Zn2HfSiO6 [R3] by r2SCAN (remark: without LO-TO splitting) => maximum zone-center phonon frequency (no LO-TO splitting) 809 cm-1
NiRu2Y3 [P4/mmm], (110) in-plane biaxial strain of +1% by r2SCAN => average DOS within approximately ±0.2 eV of the Fermi level 0.426 states/eV per atom, elastic strain energy 2.108 meV atom⁻¹, average of the two in-plane principal stresses (tension taken as positive) 1.658 GPa
Fe2Si [P-3m1], (0001) in-plane biaxial strain of +1% by LDA => average DOS within approximately ±0.2 eV of the Fermi level 0.683 states/eV per atom, spin polarization ratio near the Fermi energy 32.44 %, max. atomic spin moment ms 2.380 μB, elastic strain energy 3.465 meV atom⁻¹, average of the two in-plane principal stresses (tension taken as positive) 5.469 GPa
HgMg3Te4 [P-43m] by MS0 => calculated energy band gap 1.53 eV
Br4F4KRb3 [Amm2] by PBEsol => isotropic aggregate VS 1.480 km/s, θD^el 167.7 K
O4PbSi [P2/c] by PBEsol (remark: without LO-TO splitting) => maximum zone-center phonon frequency (no LO-TO splitting) 792 cm-1
FHO [P2_12_12_1] by HSE06+D3 => calculated energy band gap 6.44 eV
alpha-Al, under uniaxial strain of -3.6% in the [111] direction, other dimensions fixed by MEAM (force field) => elastic strain energy 8.854 meV atom⁻¹, uniaxial stress (tension positive) -4.976 GPa